Computed values

Si(NH₂)₃-NH₂ + HCl reaction in water (Si–N bond breaking, silicon nitride cluster model), 3 additional explicit water molecules, 1 M preassociated etchant, direct pathway without adduct formation by ωB97M-V/C-PCM//B3LYP-D4 (remark: this method missed its lab check; a lower path may exist; ωB97M-V's Si-N barriers are far below those from measured etch rates) => overall free-energy barrier ΔG‡ (25 °C, largest climb from the reactants or any earlier minimum) 59.1 kJ mol⁻¹, decadic logarithm of the Eyring–Polanyi rate per bond in s⁻¹ at 25 °C with the pre-formed etchant complex at 1 mol dm⁻³ 2.4
amorphous Ga-Zn oxide (Ga:Zn = 1:5), O atom (bonded to 4 Zn at 1.93 to 2.02 Å), defect-free, quenched sample 1 by r²SCAN (remark: such values missed their lab check; a learned potential made the glass) => ¹⁷O C_Q 1.67 MHz, EFG tensor asymmetry 0.30
hexagonal GaN, Ge_N defect, charge +1, spin 1, about C3v symmetry, nucleus: Ga with 4 N at 1.94 to 1.97 Å, 3.69 Å from the atom with the most spin, mean of 6 alike by HSE06 (remark: the isotropic part lacks core polarization) => ⁶⁹Ga isotropic hyperfine coupling -4.20 MHz, axial hyperfine coupling constant b of ⁶⁹Ga (with A∥ = a + 2b) 0.24 MHz
the aqueous equilibrium [Al(H2O)6]³⁺ + C6H6NO6³⁻ ⇌ [Al(C6H6NO6)(H2O)2] + 4 H2O, ligand, in any protonation state: nitrilotriacetate by r2SCAN-D4/SMD//B3LYP-D4 with no outer waters (remark: the same calculation in ωB97M-V/SMD missed its lab check; the method's mean absolute error on like measurements is 8.8 log units) => decadic logarithm of the complexation constant at 25 °C 44.9
cubic Mo [Im3̄m, cubic], freestanding 0.67 nm thick membrane with (110) surface orientation, made, thickness: 3 atomic layers, top-side adsorbate: ordered F at 7.1 atoms/nm², temperature: 300 K, transport direction: [001] by RPBE on rescaled r2SCAN geometries (remark: not checked against measurements) => ballistic Landauer conductance per width 9.17 G₀/nm, specific ballistic conductance Gb/A 1.06 ×10¹⁵ S/m², specific ballistic conductance (G/A) divided by its bulk value 0.847, conductivity ratio σ/σ_bulk assuming equal, constant relaxation times 0.656, ballistic conductance normalised by that of the bare film for the same transport direction 0.706
TiO₂ (anatase), pseudomorphic (001) film on SrRuO₃, P41212 symmetry by r2SCAN+rVV10 (remark: not checked against measurements) => average Ti bond length 1.958 Å, minimum Ti bond distance d_min 1.904 Å, effective coordination number of Ti 5.8, largest deviation of Ti from its ideal lattice site 0.15 Å, largest deviation of O from its ideal lattice site 0.06 Å
α-quartz SiO₂ [P3₂21, trigonal], Se_O defect, charge +1, spin 1/2, about C1 symmetry, nucleus: O with 2 Si at 1.62 Å, 3.12 Å from the atom with the most spin by HSE06 => atomic p spin population ρp (PAW sphere) 0.018 electrons
TaN [P-6m2], free-standing 0.75 nm diameter [2-1-10] nanowire, 12 atoms per repeat, as Ta6N6 by PBEsol on rescaled r2SCAN geometries (remark: functionals differ widely on its moments) => density of states at the Fermi level 0.581 states/(eV atom)
amorphous Si₃N₄ film surface with NH₂ and NH site densities of 4.3 and 4.3 nm⁻², respectively, reaction [C5H7O2]* + Ru(EtCp)(dmpd) → dmpd* + [C5H7O2]Ru(EtCp) (Ru(EtCp)(dmpd) = (2,4-dimethylpentadienyl)(ethylcyclopentadienyl)ruthenium) at a full inhibitor layer of acetylacetone (enol) (bound by Hacac + NH2* → C5H7O2* + NH3; 3.4 per nm²), less one molecule per cell,, 1.16 nm² supercell, gas pressure 10 Pa by transition-state theory on HSE06-D3(BJ)//r2SCAN+rVV10 (remark: not checked against measurements; crowded by its periodic images; from a constrained structure, not a true saddle; its edge-sharing tetrahedra may be unusually reactive; one patch of a glass that a learned potential made; the final products' energy is unknown; the slab has a lower form; with estimated vibrations) => log10 of the net rate per site in s⁻¹ at 150 °C, ignoring competing reactions -78.4, log10 of the net rate per site in s⁻¹ at 250 °C, ignoring competing reactions -63.6, log10 of the net rate per site in s⁻¹ at 350 °C, ignoring competing reactions -53.5
AlCl₃ on the pristine SrO-terminated (001) surface of tetragonal SrTiO₃, molecular adsorption, coverage 0.83 nm⁻² by r2SCAN+rVV10 (remark: the real surface's reconstruction is left out) => net atoms-in-molecules (Bader) charge on the adsorbate -0.06 e, adsorbate-induced shift of the vacuum level 1.51 eV
dissociative electron ionisation of an isolated GeH₃F molecule into GeH₂F⁺, atomic hydrogen and 2 outgoing electrons by r2SCAN-D4//ωB97X-D3(BJ) (remark: not checked against measurements) => 0 K thermochemical threshold energy 11.84 eV
•Si≡Si3 defect near the Al₂O₃/Si(001) interface, 0.6 Å from the bottom Al₂O₃/Si(001) interface (interface 2), on the Si side by HSE06 (remark: one site in one model; this method missed its lab check) => isotropic 29Si hyperfine splitting constant of the atom bearing the most spin density, in the 0 charge state -276.8 MHz
gaseous PH2(NHtBu), name: (tert-butylamino)phosphine by ωB97M-V//ωB97X-D3(BJ) (remark: not checked against measurements) => VIE 8.96 eV, adiabatic ionisation potential (AIP) 7.92 eV
Si–O bond cleavage in Si(OH)₃-OPO(OH)₂ (a cluster model of phosphosilicate glass) by H₃PO₄ in aqueous solution, associative pathway, 3 additional explicit waters, etchant concentration 1 mol/L by ωB97M-V/SMD//B3LYP-D4 (remark: this method missed its lab check; the change with temperature is unreliable) => overall free-energy barrier ΔG‡ (80 °C, largest climb from the reactants or any earlier minimum) 38.0 kJ mol⁻¹, decadic logarithm of the Eyring–Polanyi rate per bond in s⁻¹ at 80 °C with etchant at 1 mol dm⁻³ 7.2, overall free-energy barrier ΔG‡ (160 °C, largest climb from the reactants or any earlier minimum) 57.3 kJ mol⁻¹, decadic logarithm of the Eyring–Polanyi rate per bond in s⁻¹ at 160 °C with etchant at 1 mol dm⁻³ 6.0
Ru(C2H5)Cp(CO)2 adsorbed on Ru(0001) precovered with 7.5 O per nm², supercell area of 1.59 nm² by optB88-vdW//rev-vdW-DF2 (remark: the same calculation in rev-vdW-DF2 missed its lab check on clean surfaces; an adsorbed state may be short-lived) => adsorption energy ΔE_ads (exothermic negative) -1.68 eV, change in adsorption energy relative to the clean surface (positive = weaker binding) 0.97 eV
tetragonal Pt₅AgSi [P4/mmm, tetragonal], r2SCAN-optimized geometry by HSE06 => G/A (ballistic) across (001) 0.840 ×10¹⁵ S/m², G/A (ballistic) across (100) 0.832 ×10¹⁵ S/m², G/A (ballistic) across (110) 0.831 ×10¹⁵ S/m², G/A (ballistic) across (101) 0.867 ×10¹⁵ S/m², G/A (ballistic) across (111) 0.834 ×10¹⁵ S/m²
single O atom inserted into amorphous MoN, single cell, lowest-energy site, Mo neighbors at 1.96, 2.01 and 2.31 Å, no ZPE by RPBE on rescaled r2SCAN geometries (remark: not checked against measurements; a most stable site has a host atom moved to another place, and a lower one may have been missed; a learned potential made the glass) => energy of solution per solute atom at the most favorable site with respect to gas-phase triplet O₂ -2.67 eV
EtSH adsorbed on hydroxylated hexagonal La2O3(0001), with 10.0 OH per nm², coverage 0.83 per nm², reacted: split into C2H5S (on La) and H (on O), 1 S-H bond opened by r2SCAN+rVV10 (remark: not checked against measurements; one of several forms of this termination; the surface is metastable, as it has a lower form; other products may be lower) => E_ads for reactive adsorption from the gas phase (negative if exothermic) -1.17 eV
self-trapped holes (a peroxide at charge +2) in amorphous In-Ga-Zn oxide (In:Ga:Zn = 4:1:1), on atoms within a few Å of an O site at the top of the valence band, originally bonded to Zn at 1.92 Å, Zn at 1.92 Å, In at 2.04 Å, Fermi level at the conduction band minimum, against the perfect film by r²SCAN (remark: a learned potential made the glass; not checked against measurements, and a related check on crystals missed; a single hole may be bound too weakly; one site in one model; includes a lasting rearrangement of the glass) => E^f (q = +1) 1.29 eV
amorphous Al2O3 with 7.2 OH per nm², reaction WF6 → WF5* + F* at a full inhibitor layer of acetic acid (bound by AcOH + OH* → C2H3O2* + H2O; 5.4 per nm²), less one molecule per cell,, 1.11 nm² cell by r2SCAN+rVV10 (remark: a surface atom is drawn up, over an unknown barrier; one patch of a glass that a learned potential made; the reference layer relaxed to a lower form; the slab has a lower form) => interatomic distance between the reacting tungsten and oxygen atoms at the transition state 1.84 Å, interatomic distance between the reacting fluorine and aluminum atoms at the transition state 1.81 Å, interatomic distance between the reacting tungsten and fluorine atoms at the transition state 2.73 Å
pristine (100) surface of TiN, reaction [C4H7O]* + Ru(chd)(CO)3 → [C4H7O]Ru(chd)(CO)2* + CO (Ru(chd)(CO)3 = tricarbonyl(1,3-cyclohexadiene)ruthenium) at a full inhibitor layer of butanal (bound by butanal → C4H7O* + ½ H2; 5.6 per nm²), 1.78 nm² supercell, gas pressure 10 Pa by transition-state theory on rev-vdW-DF2//r2SCAN+rVV10 (remark: not checked against measurements; from a constrained structure, not a true saddle; with estimated vibrations) => log10 of the reaction probability at 250 °C -50.6
gas-phase dissociative ionization e⁻ + BMe2(NEtMe) → BMe2 + NEtMe⁺ (rearranged) + 2 e⁻ by r2SCAN-D4//ωB97X-D3(BJ) (remark: not checked against measurements) => 0 K thermochemical threshold energy 10.21 eV
gas-phase ligand-exchange reaction TaBr₅ + SiH₂Cl₂ → TaHBr₄ + SiHBrCl₂ by ωB97M-V//ωB97X-D3(BJ) (remark: not checked against measurements) => enthalpic barrier at 298 K from infinitely separated reactants along the singlet reaction path 63.9 kJ mol⁻¹
a-InGaZnO₄ containing one V_O, number of atoms: 168, sample index: 5 by r2SCAN + transition-state theory (remark: a learned potential made the glass; not checked against measurements; corrected for the glass's own relaxation) => Arrhenius activation energy of the defect diffusivity (q = +2, 100–400 °C) 1.21 eV, log D0 (base 10, D0 in cm²/s) from the Arrhenius relation D = D0 exp(-Ea/kT), q = +2, 100 to 400 °C -1.5